We ran TASK on r2SCAN geometries on heavily nitrogen-doped SiGe (F-43m, 1.5×10²¹ dopant atoms/cm³ on 6.25% of the silicon sites) (ordered alloy, periodically repeated neutral dopants, lattice constants fixed at the undoped r2SCAN values, no SOC) (remark: not checked against measurements) and found that its doping-induced valence band edge shift (aligned at the host cores) is -0.115 eV, its valence-band-edge spectral weight after doping is 88 % and its projection of the VBM state onto N is 3.8 %.
We ran r²SCAN on Sb-substituted InGaZnO4 (R3m, 25% of the Ga sublattice, 3.1×10²¹ cm⁻³) (Ga/Zn layer-ordered crystal, periodic neutral dopants, pristine r2SCAN cell, no SOC) (remark: not checked against measurements) and found that its doping-induced valence band edge shift (aligned at the host cores) is 0.012 eV, its valence-band-edge spectral weight after doping is 86 % and its projection of the VBM state onto Sb is 0.3 %.
When Zr-substituted InGaZnO4 (R3m, 11.1% of the Zn sublattice, 1.4×10²¹ cm⁻³) (Ga/Zn layer-ordered crystal, periodic neutral dopants, pristine r2SCAN cell, no SOC) is calculated with LAK on r2SCAN geometries (remark: not checked against measurements), the doping-induced valence band edge shift (aligned at the host cores) is -0.205 eV, the valence-band-edge spectral weight after doping is 68 %, the projection of the VBM state onto Zr is 0.3 %, the host-core-aligned shift of the conduction band minimum (CBM) with doping is -0.029 eV, the conduction-band-edge spectral weight after doping is 98 % and the Zr contribution to the conduction band minimum is 0.7 %.
When heavily doped InP (F-43m) with 3.12% substitution of P by S ([S] = 6.1×10²⁰ cm⁻³) (without spin-orbit coupling, r2SCAN+rVV10 cell size and shape kept as before doping, periodically spaced neutral dopants) is calculated with TASK on r2SCAN geometries (remark: not checked against measurements), the doping-induced valence band edge shift (aligned at the host cores) is -0.067 eV, the valence-band-edge spectral weight after doping is 98 %, the projection of the VBM state onto S is 1.1 %, the host-core-aligned shift of the conduction band minimum (CBM) with doping is -0.138 eV, the conduction-band-edge spectral weight after doping is 92 % and the S contribution to the conduction band minimum is 2.8 %.
We ran HSE06 on r2SCAN geometries on heavily doped SiGe (F-43m) with 3.7% substitution of Ge by P ([P] = 8.7×10²⁰ cm⁻³) (ordered alloy, periodically repeated neutral dopants, lattice constants fixed at the undoped r2SCAN values, no SOC) (remark: not checked against measurements) and found that its doping-induced valence band edge shift (aligned at the host cores) is -0.062 eV, its valence-band-edge spectral weight after doping is 98 %, its projection of the VBM state onto P is 1.1 %, its host-core-aligned shift of the conduction band minimum (CBM) with doping is -0.097 eV, its conduction-band-edge spectral weight after doping is 97 % and its P contribution to the conduction band minimum is 4.1 %.
We ran LAK on r2SCAN geometries on SnO2 (P42/mnm) doped on the Sn site at an atomic ratio Sb/(Sb + Sn) = 3.12% (8.6×10²⁰ cm⁻³) (periodic dopants in charge state q = 0, undoped lattice parameters from r2SCAN, w/o SOC) (remark: not checked against measurements) and found that its doping-induced valence band edge shift (aligned at the host cores) is -0.034 eV, its valence-band-edge spectral weight after doping is 98 %, its projection of the VBM state onto Sb is 0.0 %, its host-core-aligned shift of the conduction band minimum (CBM) with doping is -0.145 eV, its conduction-band-edge spectral weight after doping is 98 % and its Sb contribution to the conduction band minimum is 4.4 %.
When magnesium-doped P6₃mc ZnO with 1.39% substitution on the zinc sublattice (5.9×10²⁰ dopant atoms/cm³) (periodic dopants in charge state q = 0, undoped lattice parameters from r2SCAN, w/o SOC) is calculated with r²SCAN (remark: not checked against measurements), the doping-induced valence band edge shift (aligned at the host cores) is -0.014 eV, the valence-band-edge spectral weight after doping is 99 %, the projection of the VBM state onto Mg is 0.0 %, the host-core-aligned shift of the conduction band minimum (CBM) with doping is 0.020 eV, the conduction-band-edge spectral weight after doping is 100 % and the Mg contribution to the conduction band minimum is 0.3 %.
When SiC (polytype 4H, P63mc) with 3.8×10²⁰ cm⁻³ of Te impurities at 0.781% occupancy of the Si sublattice (r2SCAN cell dimensions of the dopant-free crystal, periodic neutral dopants, h site 4-fold coordinated by C, local point group 3m, spin-orbit effects excluded) is calculated with r²SCAN (remark: not checked against measurements; another form is close in energy, and other methods may prefer it), the doping-induced valence band edge shift (aligned at the host cores) is -0.015 eV, the valence-band-edge spectral weight after doping is 99 %, the projection of the VBM state onto Te is 0.2 %, the host-core-aligned shift of the conduction band minimum (CBM) with doping is -0.005 eV, the conduction-band-edge spectral weight after doping is 90 % and the Te contribution to the conduction band minimum is 1.8 %.